Computed values

gas-phase protolysis Pt(MeCp)(CH3)3 + H2O2 → Pt(MeCp)(CH3)2(OOH) + CH4 / transition-state theory with Eckart tunneling on r2SCAN-D4//ωB97X-D3(BJ) (remark: the same calculation in ωB97M-V missed its lab check on rates) / log10 of the rate constant in cm³ molecule⁻¹ s⁻¹ (100 °C, high-pressure limit): -31.9 / log10 of the rate constant in cm³ molecule⁻¹ s⁻¹ (200 °C, high-pressure limit): -28.4 / log10 of the rate constant in cm³ molecule⁻¹ s⁻¹ (300 °C, high-pressure limit): -26.1 / log10 of the rate constant in cm³ molecule⁻¹ s⁻¹ (400 °C, high-pressure limit): -24.4
gas-phase addition pathway from WO2Cl2 + H2 to W(OH)2Cl2 / transition-state theory with Eckart tunneling on ωB97M-V//ωB97X-D3(BJ) (remark: not checked against measurements; needs a change of spin, so may be far slower; may be far slower at low pressure; a path in another spin may be far faster; strong spin-orbit coupling is left out) / log10 of the rate constant in cm³ molecule⁻¹ s⁻¹ (100 °C, singlet path, high-pressure limit): -45.2 / log10 of the rate constant in cm³ molecule⁻¹ s⁻¹ (200 °C, singlet path, high-pressure limit): -39.3 / log10 of the rate constant in cm³ molecule⁻¹ s⁻¹ (300 °C, singlet path, high-pressure limit): -34.9 / log10 of the rate constant in cm³ molecule⁻¹ s⁻¹ (400 °C, singlet path, high-pressure limit): -31.7
protonolysis reaction ScBr3(g) + HCOOH(g) → Sc(HCOO)Br2(g) + HBr(g) / transition-state theory with Eckart tunneling on CCSD(T)//ωB97X-D3(BJ) (remark: the same calculation in ωB97M-V missed its lab check on rates; in ωB97M-V at 300 °C it's limited by collisions, so only an upper bound; overstated, as the saddle lies below the reactants; its basis overbinds saddles with such heavy atoms, so the barrier is probably too low) / log10 of the rate constant in cm³ molecule⁻¹ s⁻¹ (100 °C, high-pressure limit): -9.5 / log10 of the rate constant in cm³ molecule⁻¹ s⁻¹ (200 °C, high-pressure limit): -9.4 / log10 of the rate constant in cm³ molecule⁻¹ s⁻¹ (300 °C, high-pressure limit): -9.4 / log10 of the rate constant in cm³ molecule⁻¹ s⁻¹ (400 °C, high-pressure limit): -9.5
abstraction SiH3N(CH3)2(g) + H(g) → SiH3N(CH2)(CH3)(g) + H2(g) / transition-state theory with Eckart tunneling on PW6B95-D3(BJ)//ωB97X-D3(BJ) / log10 of the rate constant in cm³ molecule⁻¹ s⁻¹ (100 °C, high-pressure limit): -11.4 / log10 of the rate constant in cm³ molecule⁻¹ s⁻¹ (200 °C, high-pressure limit): -11.2 / log10 of the rate constant in cm³ molecule⁻¹ s⁻¹ (300 °C, high-pressure limit): -11.1 / log10 of the rate constant in cm³ molecule⁻¹ s⁻¹ (400 °C, high-pressure limit): -10.9
formation of RhH(Me-amd)(OH)(CO) from Rh(Me-amd)(CO) and H2O by gas-phase oxidative addition, Me-amd: N,N'-dimethylacetamidinate / transition-state theory with Eckart tunneling on PBE0-D3(BJ)//ωB97X-D3(BJ) (remark: the same calculation in ωB97M-V missed its lab check on rates; may be far slower at low pressure) / log10 of the rate constant in cm³ molecule⁻¹ s⁻¹ (100 °C, high-pressure limit): -16.2 / log10 of the rate constant in cm³ molecule⁻¹ s⁻¹ (200 °C, high-pressure limit): -15.7 / log10 of the rate constant in cm³ molecule⁻¹ s⁻¹ (300 °C, high-pressure limit): -15.3 / log10 of the rate constant in cm³ molecule⁻¹ s⁻¹ (400 °C, high-pressure limit): -15.0
gas-phase reaction Ru(chd)(CO)2 + Si(OH)(NH2)3 → RuH(OSi(NH2)3)(chd)(CO)2, second reactant: a molecular model of a silanol on nitride; surface modeled: silicon nitride; chd: 1,3-cyclohexadiene / transition-state theory with Eckart tunneling on r2SCAN-D4//ωB97X-D3(BJ) (remark: not checked against measurements; part of the path wasn't followed, so the barrier may be higher) / log10 of the rate constant in cm³ molecule⁻¹ s⁻¹ (100 °C, high-pressure limit): -26.1 / log10 of the rate constant in cm³ molecule⁻¹ s⁻¹ (200 °C, high-pressure limit): -24.1 / log10 of the rate constant in cm³ molecule⁻¹ s⁻¹ (300 °C, high-pressure limit): -22.8 / log10 of the rate constant in cm³ molecule⁻¹ s⁻¹ (400 °C, high-pressure limit): -21.8
oxidative addition Ni(CO)3(g) + CH4(g) → NiH(CH3)(CO)3(g) / transition-state theory with Eckart tunneling on PW6B95-D3(BJ)//ωB97X-D3(BJ) (remark: the same calculation in ωB97M-V missed its lab check on rates; a far lower saddle may exist; may be far slower at low pressure) / log10 of the rate constant in cm³ molecule⁻¹ s⁻¹ (100 °C, high-pressure limit): -45.0 / log10 of the rate constant in cm³ molecule⁻¹ s⁻¹ (200 °C, high-pressure limit): -38.1 / log10 of the rate constant in cm³ molecule⁻¹ s⁻¹ (300 °C, high-pressure limit): -33.6 / log10 of the rate constant in cm³ molecule⁻¹ s⁻¹ (400 °C, high-pressure limit): -30.4
gas-phase ligand exchange via proton transfer NbF5 + HN(CH3)2 → Nb(N(CH3)2)F4 + HF / transition-state theory with Eckart tunneling on ωB97M-V//ωB97X-D3(BJ) (remark: this method missed its lab check on rates; the pair may be trapped as a complex) / log10 of the rate constant in cm³ molecule⁻¹ s⁻¹ (100 °C, high-pressure limit): -19.5 / log10 of the rate constant in cm³ molecule⁻¹ s⁻¹ (200 °C, high-pressure limit): -18.2 / log10 of the rate constant in cm³ molecule⁻¹ s⁻¹ (300 °C, high-pressure limit): -17.4 / log10 of the rate constant in cm³ molecule⁻¹ s⁻¹ (400 °C, high-pressure limit): -16.7
gas-phase abstraction Ru(cymene)(chd) + H → Ru(cyclo[C(C(CH3)2)CHCHC(CH3)CHCH])(chd) + H2, chd: 1,3-cyclohexadiene, cymene: p-cymene / transition-state theory with Eckart tunneling on PW6B95-D3(BJ)//ωB97X-D3(BJ) (remark: not checked against measurements) / log10 of the rate constant in cm³ molecule⁻¹ s⁻¹ (100 °C, high-pressure limit): -12.0 / log10 of the rate constant in cm³ molecule⁻¹ s⁻¹ (200 °C, high-pressure limit): -11.7 / log10 of the rate constant in cm³ molecule⁻¹ s⁻¹ (300 °C, high-pressure limit): -11.5 / log10 of the rate constant in cm³ molecule⁻¹ s⁻¹ (400 °C, high-pressure limit): -11.3
gas-phase protolysis CoCp(CO)2 + CH3OH → Co(CH3O)(CO)2 + CpH / transition-state theory with Eckart tunneling on PW6B95-D3(BJ)//ωB97X-D3(BJ) (remark: the same calculation in ωB97M-V missed its lab check on rates; needs a change of spin, so may be far slower) / log10 of the rate constant in cm³ molecule⁻¹ s⁻¹ (100 °C, triplet path, high-pressure limit): -30.2 / log10 of the rate constant in cm³ molecule⁻¹ s⁻¹ (200 °C, triplet path, high-pressure limit): -26.6 / log10 of the rate constant in cm³ molecule⁻¹ s⁻¹ (300 °C, triplet path, high-pressure limit): -24.2 / log10 of the rate constant in cm³ molecule⁻¹ s⁻¹ (400 °C, triplet path, high-pressure limit): -22.5
gas-phase ligand substitution of MoF6 with SiH3N(CH3)2, giving Mo(N(CH3)2)F5 and releasing SiH3F / transition-state theory with Eckart tunneling on ωB97M-V//ωB97X-D3(BJ) (remark: not checked against measurements; overstated, as the saddle lies below the reactants) / log10 of the rate constant in cm³ molecule⁻¹ s⁻¹ (100 °C, high-pressure limit): -16.4 / log10 of the rate constant in cm³ molecule⁻¹ s⁻¹ (200 °C, high-pressure limit): -16.4 / log10 of the rate constant in cm³ molecule⁻¹ s⁻¹ (300 °C, high-pressure limit): -16.3 / log10 of the rate constant in cm³ molecule⁻¹ s⁻¹ (400 °C, high-pressure limit): -16.2
the gas-phase oxidative addition RhCl(CO)2 + CH4 → RhH(CH3)Cl(CO)2 / transition-state theory with Eckart tunneling on ωB97M-V//ωB97X-D3(BJ) (remark: this method missed its lab check on rates; may be far slower at low pressure) / log10 of the rate constant in cm³ molecule⁻¹ s⁻¹ (100 °C, high-pressure limit): -22.0 / log10 of the rate constant in cm³ molecule⁻¹ s⁻¹ (200 °C, high-pressure limit): -20.0 / log10 of the rate constant in cm³ molecule⁻¹ s⁻¹ (300 °C, high-pressure limit): -18.7 / log10 of the rate constant in cm³ molecule⁻¹ s⁻¹ (400 °C, high-pressure limit): -17.8
gas-phase protolysis Ni(acac)2 + HCl → Ni(acac)Cl + Hacac, Hacac: acetylacetone (enol), acac: acetylacetonate / transition-state theory with Eckart tunneling on PBE0-D3(BJ)//ωB97X-D3(BJ) (ωB97X-V for some structures) (remark: the same calculation in ωB97M-V missed its lab check on rates; a ground state's spin is unsure; overstated, as the saddle lies below the reactants) / log10 of the rate constant in cm³ molecule⁻¹ s⁻¹ (100 °C, high-pressure limit): -11.1 / log10 of the rate constant in cm³ molecule⁻¹ s⁻¹ (200 °C, high-pressure limit): -11.5 / log10 of the rate constant in cm³ molecule⁻¹ s⁻¹ (300 °C, high-pressure limit): -11.8 / log10 of the rate constant in cm³ molecule⁻¹ s⁻¹ (400 °C, high-pressure limit): -12.0
the gas-phase ligand exchange MoF6 + SiCl4 → MoClF5 + SiCl3F / transition-state theory with Eckart tunneling on ωB97M-V//ωB97X-D3(BJ) (remark: not checked against measurements) / log10 of the rate constant in cm³ molecule⁻¹ s⁻¹ (100 °C, high-pressure limit): -31.6 / log10 of the rate constant in cm³ molecule⁻¹ s⁻¹ (200 °C, high-pressure limit): -28.0 / log10 of the rate constant in cm³ molecule⁻¹ s⁻¹ (300 °C, high-pressure limit): -25.6 / log10 of the rate constant in cm³ molecule⁻¹ s⁻¹ (400 °C, high-pressure limit): -24.0
gas-phase reaction HfCpCl3 + Si(OH)(OSiH3)3 → Hf(OSi(OSiH3)3)CpCl2 + HCl, second reactant: a molecular model of a lone silanol; surface modeled: silica / transition-state theory with Eckart tunneling on PBE0-D3(BJ)//ωB97X-D3(BJ) (remark: not checked against measurements; overstated, as the saddle lies below the reactants) / log10 of the rate constant in cm³ molecule⁻¹ s⁻¹ (100 °C, high-pressure limit): -17.1 / log10 of the rate constant in cm³ molecule⁻¹ s⁻¹ (200 °C, high-pressure limit): -17.2 / log10 of the rate constant in cm³ molecule⁻¹ s⁻¹ (300 °C, high-pressure limit): -17.3 / log10 of the rate constant in cm³ molecule⁻¹ s⁻¹ (400 °C, high-pressure limit): -17.3
gas-phase reaction CH3C(O)OH + Si(OH)3(Si(OH)3) → SiH(OH)3 + Si(OH)3(OC(O)(CH3)), second reactant: a molecular model of an oxygen vacancy, which is an Si-Si bond; surface modeled: silica / transition-state theory with Eckart tunneling on PW6B95-D3(BJ)//ωB97X-D3(BJ) (remark: not checked against measurements) / log10 of the rate constant in cm³ molecule⁻¹ s⁻¹ (100 °C, high-pressure limit): -31.8 / log10 of the rate constant in cm³ molecule⁻¹ s⁻¹ (200 °C, high-pressure limit): -28.6 / log10 of the rate constant in cm³ molecule⁻¹ s⁻¹ (300 °C, high-pressure limit): -26.4 / log10 of the rate constant in cm³ molecule⁻¹ s⁻¹ (400 °C, high-pressure limit): -24.9